Simulation summary

| formula | space group | system | functional | remark | E_form [eV] |
|---|---|---|---|---|---|
| CrSi | P213 | neutral Cr vacancy, 32-atom cell, Cr-rich | SevenNet-0 (machine-learned potential) | - | 1.3 |
| ordered Sc0.4In0.4Al0.2N | R3m | neutral aluminum-on-indium antisite (Al_In) (site 1 of 2), 40-atom cell, from the pure elements | PET-OMat-S (machine-learned potential) | - | -2.3 |
| spinel ZnGa2O4 | - | neutral oxygen vacancy (V_O), 28-atom cell, from the pure elements | PBE | doubtful: it includes the strain energy of another functional's geometry | 4.5 |
| tetragonal perovskite PbTiO3 | - | neutral lead vacancy (V_Pb), under +0.5% of biaxial strain in the (001) plane, 30-atom cell, from the pure elements | LDA | doubtful: it includes the strain energy of another functional's geometry | 5.1 |
| TiC | R-3m | neutral C interstitial, under +3% of biaxial strain in the (111) plane, 32-atom cell, C-rich | optB86b-vdW | doubtful: it includes the strain energy of another functional's geometry | 2.8 |
| ordered Ta0.25Nb0.75N | C2 | neutral niobium-on-tantalum antisite (Nb_Ta), 32-atom cell, from the pure elements | PBEsol | - | 0.0 |
| In3As2Sb | P3m1 | neutral indium-on-arsenic antisite (In_As) (site 1 of 2), 24-atom cell, from the pure elements | PET-OMat-S (machine-learned potential) | - | 1.6 |
| HfTa4C5 | C2/m | neutral tantalum vacancy (V_Ta) (site 2 of 2), 30-atom cell, from the pure elements | optB88-vdW | doubtful: it includes the strain energy of another functional's geometry | 4.3 |
| YSc2Al3N6 | Cm | neutral aluminum vacancy (V_Al) (6-fold site), 24-atom cell, from the pure elements | r2SCAN | doubtful: it includes the strain energy of another functional's geometry | 5.5 |
| CaHfIrZn | F-43m | neutral Ca-on-Zn antisite, 32-atom cell, from the pure elements | LDA | doubtful: it includes the strain energy of another functional's geometry | 1.4 |
| In6Ga2PAs7 | Pm | neutral Li interstitial, 32-atom cell, from the pure elements | r2SCAN | doubtful | 0.0 |
| wurtzite AlP | P63mc | neutral fluorine at an interstitial site (F_i), 36-atom cell, Al-rich | r2SCAN | - | -1.9 |
| MgZn2O3 | Pmm2 | neutral Zn vacancy (site 1 of 3), 24-atom cell, from the pure elements | LAK | doubtful: it includes the strain energy of another functional's geometry | 6.4 |
| Bi3SbTe6 | Cm | neutral bismuth vacancy (V_Bi) (site 1 of 3), 30-atom cell, from the pure elements | PBE+D3(BJ) | - | 2.4 |
| Ga5AlP3As3 | P1 | neutral aluminum-on-phosphorus antisite (Al_P) (site 3 of 3), 36-atom cell, from the pure elements | PBEsol | - | 2.8 |
| Ag5Pb2O6 | P-31m | neutral lead vacancy (V_Pb), 26-atom cell, from the pure elements | LDA | doubtful: it includes the strain energy of another functional's geometry | 6.0 |